First-principles data

Ba2Au3Zn2 [Cmcm] by DFT (r2SCAN) -> 5p-projected electron count per Ba site in the occupied bands 6.0, occupied Ba 5p band center relative to the Fermi level -13.97 eV, 5d-projected electron count per Au site in the occupied bands 9.8, occupied Au 5d band center relative to the Fermi level -4.70 eV, 3d-projected electron count per Zn site in the occupied bands 10, occupied Zn 3d band center relative to the Fermi level -7.48 eV
LaNi2Zn4 [P42/mnm] by DFT (r2SCAN) -> 3d-projected electron count per Zn site in the occupied bands 10, occupied Zn 3d band center relative to the Fermi level -7.46 eV